Computed values

## Cs1 Pr1 Te3 Zn1 in Cmcm
r²SCAN+rVV10 results
absolute value of the nuclear quadrupole coupling constant of zinc: 9.19 MHz
highest NQR transition frequency for Zn: 2.66 MHz

## P1 S1 Ti2 in R3m
r2SCAN meta-GGA results
intraband plasma frequency: 3.82 eV
rms band velocity at the Fermi level: 3.50 ×10⁵ m/s
product of resistivity and mean free path: 12.1 ×10⁻¹⁶ Ω m²
lowest plasma frequency ωp: 3.68 eV
maximum plasma energy ħω_p: 4.10 eV
figure of merit ρλ along the optimal transport axis: 10.4 ×10⁻¹⁶ Ω m²

## Ge1 S1 in R3m
r²SCAN+rVV10 results
EFG tensor eigenvalue Vzz for Ge: -2.86 ×10²¹ V/m²
EFG asymmetry parameter η at the Ge site: 0.00
absolute value of the nuclear quadrupole coupling constant of germanium: 13.6 MHz
highest NQR transition frequency for Ge: 2.26 MHz
EFG tensor eigenvalue Vzz for S: -2.17 ×10²¹ V/m²
EFG asymmetry parameter η at the S site: 0.00

## C₇H₅FeNO₅ in P2₁/c
r²SCAN+rVV10 results
cell volume per atom: 10 Å3/atom

## Y2ScAs3 in P-3m1
r2SCAN meta-GGA results
ratio of absorption cross-section to particle volume for a small sphere suspended in water at wavelengths of 400 to 700 nm: 12 μm²/μm³
ratio of absorption cross-section to particle volume for a small sphere suspended in water at wavelengths of 700 to 1350 nm: 3.8 μm²/μm³

## CaMnB2O5 in P21/c
r²SCAN+U results
elastic tensor component C44: 29.5 GPa
elastic tensor component C55: 62.3 GPa
elastic tensor component C66: 42.6 GPa
elastic tensor component C15: 18.5 GPa
elastic tensor component C25: 5.9 GPa
elastic tensor component C35: 22.3 GPa

## Pr(HF)(BF4)2F in P21/m
r2SCAN meta-GGA results
cell volume per atom: 12 Å3/atom

## Cs1 Na1 O5 Si2 in Pna2₁
r2SCAN meta-GGA results
E_hull: 0.0 meV atom⁻¹
E_coh: 5.55 eV per atom
mass density: 3.43 g/cm^3